Simulation summary

Calculations on an La atom dissolved interstitially in amorphous GeO₂ (+2 charge state, Fermi level at the middle of the gap, averaged over supercells using the most stable site in each) with DFT-r2SCAN (remark: not checked against measurements; a learned potential made the glass; an electronic state is unsure) yield an E_sol (ref. bulk La) of -5.61 eV and a solution energy (atomic La reference) of -9.53 eV.
With RPBE on r²SCAN geometries, we obtain for a substitutional Si impurity (Si_{Al}) in Al [Fm3̄m] (remark: not checked against measurements) a dissolution energy of Si, referenced to bulk Si of 0.51 eV.
With PBEsol on r²SCAN geometries, we obtain for an extra Co atom in amorphous GeO2 (charge 0, mean over cells' lowest sites) (remark: not checked against measurements; a learned potential made the glass) an E_sol (ref. bulk Co) of 1.67 eV and a solution energy (atomic Co reference) of -4.15 eV.
Calculations on Cd on the vanadium site (Cd_{V}) in V₂AlC [P6₃/mmc] with DFT-r2SCAN (remark: not checked against measurements) yield a Cd impurity formation energy, referenced to bulk Cd and bulk V of 3.94 eV.
Calculations on Fe on Ti's site in RuTi [Pm-3m] with RPBE on r²SCAN geometries (remark: not checked against measurements) yield a Fe impurity formation energy, referenced to bulk Fe and bulk Ti of 1.72 eV.
With PBEsol on r²SCAN geometries, we obtain for an Zn atom dissolved interstitially in amorphous Nb₂O₅ (+2 charge state, Fermi level at the middle of the gap, averaged over supercells using the most stable site in each) (remark: not checked against measurements; a learned potential made the glass) an E_sol (ref. bulk Zn) of -2.15 eV and a solution energy (atomic Zn reference) of -3.73 eV.
With DFT-r2SCAN, we obtain for one O atom captured by the Nb monovacancy in NbN [P6̄m2] (2 Nb and 4 N around the O atom, energy to form the vacancy counted, O₂ gas as the O source, removed Nb placed in a pure Nb reservoir) (remark: not checked against measurements) a solution energy E_sol excluding zero-point energy of 3.01 eV and a ZPE-corrected solution energy of 3.06 eV.
With DFT-r2SCAN, we obtain for an extra Ni atom in amorphous HfSiO4 (charge +2, Fermi level at mid-gap, mean over cells' lowest sites) (remark: not checked against measurements; a learned potential made the glass) an E_sol (ref. bulk Ni) of 1.23 eV and a solution energy (atomic Ni reference) of -3.36 eV.
With DFT-r2SCAN, we obtain for one S atom captured by the Rh monovacancy in RhSi [Pnma] (S adjacent to 4 Si and 1 Rh, including the cost of creating the Rh vacancy, relative to gas-phase S₂ and pure rhodium) (remark: not checked against measurements) a solution energy E_sol excluding zero-point energy of 2.62 eV and a ZPE-corrected solution energy of 2.65 eV.
With HSE06 on r²SCAN geometries, we obtain for an Ga atom dissolved interstitially in amorphous Al₃O₃N (charge 0 e, most stable site in each amorphous cell, cell-averaged) (remark: not checked against measurements; a learned potential made the glass; charge or spin leaves the guest in some cells; an electronic state is unsure) a solution energy (atomic Ga reference) of 0.44 eV.
Calculations on Bi on the W site (Bi_{W}) in WSi₂ [I4/mmm] (Δμi ≤ 0 and vacancy E_f ≥ 0 as the only bounds on the rich limits, no limits from other compounds) with optB86b-vdW on r²SCAN geometries (remark: not checked against measurements; may not be converged with the cell's size) yield a dissolution energy of Bi from bulk Bi (W-rich) of 7.43 eV and a dissolution energy of Bi from bulk Bi (Si-rich) of 6.51 eV.
With PBEsol on r²SCAN geometries, we obtain for Ge on Ta's site in Ta4N3 [I4/mmm] (vacancy-ordered rock-salt structure, the lowest of the inequivalent sites) (remark: not checked against measurements) a Ge impurity formation energy, referenced to bulk Ge and bulk Ta of 2.57 eV.